DFT results

Calculations on migration of the Mg interstitial in hexagonal hafnium diboride (P6/mmm) with optB86b-vdW on r²SCAN geometries (remark: not checked against measurements; may not be converged with the cell's size) yield a solution energy at the highest saddle point, relative to bulk Mg of 13.47 eV.